DFT results

* CuFeSc2O5 [P-6m2]: r²SCAN+U electron effective mass in the lightest direction 1.88 m₀, splitting between the lowest and next conduction bands at the conduction band minimum 0.32 eV, minimum energy separation to the next conduction band for states near the CBM 0.14 eV, abs(Ec↑ − Ec↓) 0.00 eV, hole effective mass in the lightest direction 2.59 m₀, splitting between the top two valence bands at the VBM 0.06 eV